compound & space group & system & functional & result \\
\hline
LaNi$_3$Cu$_9$ & C2/m, No. 12 & - & r²SCAN & Bader volume averaged over La sites 19.2 Å3; Bader volume averaged over Ni sites 12.2 Å3; Bader volume averaged over Cu sites 12.6 Å3 \\
SrAg2GaS4 & I-42m & - & r²SCAN & ΔH$_f$ -0.95 eV per atom \\
Zr$_6$RuCu$_5$ & Cmmm, No. 65 & 99Ru Mössbauer parameters & r²SCAN & ruthenium isomer shift referenced to metallic ruthenium 0.25 mm/s; eQV_zz(Ru) -0.04 mm/s; EFG tensor eigenvalue V$_{zz}$ for Ru -0.55 ×10²¹ V/m²; electric field gradient asymmetry η at the ruthenium nucleus 0.23 \\
Ra$_2$LuSbO$_6$ & Fm$\bar{3}$m, No. 225 & 121Sb Mössbauer parameters & r²SCAN & Sb isomer shift relative to InSb 8.12 mm/s; eQV_zz(Sb) 0.00 mm/s \\
Li$_2$TiIr$_2$ZnGa$_2$ & P$\bar{4}$m2, No. 115 & - & r²SCAN & ε$_2$^inter(3 eV) 19; ε$_2$^inter(5 eV) 7.5 \\
YRuGa & Pnma, No. 62 & - & r²SCAN & Bader volume averaged over Y sites 15.6 Å3; Bader volume averaged over Ru sites 23.6 Å3; Bader volume averaged over Ga sites 17.6 Å3 \\
K$_2$MgRuH$_6$ & P$\bar{3}$m1, No. 164 & - & r²SCAN & conduction-band effective mass 0.96 m_e \\
Sr$_2$SnGeSe$_4$ & P2/m, No. 10 & - & r²SCAN+rVV10 & ΔH$_f$ -1.26 eV per atom \\
Sr$_3$Pd$_4$In$_4$ & I$\bar{4}$3m, No. 217 & - & r²SCAN & ε$_2$^inter(3 eV) 6.9; ε$_2$^inter(5 eV) 4.1 \\
Tl$_2$SnCl$_2$F$_4$ & C2/m, No. 12 & - & r²SCAN+rVV10 & size of the Cl NMR quadrupolar coupling C$_Q$ 28.0 MHz; position of the highest-frequency peak in the chlorine NQR spectrum 14.1 MHz; EFG tensor eigenvalue V$_{zz}$ for F 12.0 ×10²¹ V/m²; electric field gradient asymmetry η at the fluorine nucleus 0.13 \\
Li2SrMnCl6 & R3 & - & r²SCAN+U & magnetic moment 0.50 μ_B/atom \\
Mg$_{14}$GaAl & Amm2, No. 38 & - & r²SCAN & bare intraband plasma frequency ħω_p 6.05 eV; smallest principal Drude plasma energy ħω_p 5.99 eV; energy of the lowest-lying plasmon 11.48 eV; quasi-static Q$_{LSPR}$ (−ε$_1$/ε$_2$) at 633 nm 2.7; absorptance averaged over the solar spectrum in the opaque limit 11 %; VLT (10 nm film) 20 % \\